Computed values

We ran r²SCAN+rVV10 on a surface O atom (bonded to 2 Hf, and to Hf of the adsorbate; accepting an H bond from O; 0.4 Å below the adsorbate-free surface's top heavy atom) beside the adsorbed product of the step N-H* + Hf(NMe2)4 → N-Hf(NMe2)3* + HNMe2 on monoclinic HfO$_2$(001) after amination, with bridge-bonded NH$_2$ at 3.8 nm⁻² and bridge-bonded OH at 3.8 nm⁻² (surface concentration Γ = 0.95 nm⁻²) (remark: the surface is metastable, as it has a lower form; the product may have lower forms) and found that its min. O-Hf bond distance is 2.06 Å, its distance from O to its farthest bonded Hf neighbor is 2.09 Å, its distance from surface O to the bonded Hf atom of the adsorbate is 2.23 Å and its d(H···A) of the H-bond accepted from O is 1.79 Å.